DFT results

- In₃Ni₈Ag in No. 160, at p = 2.5 GPa: DFT (r2SCAN) volumetric strain -1.494 %
- AlW4Mo5 in P4/mmm: DFT (PBEsol) volume per atom 15.4 Å³ per atom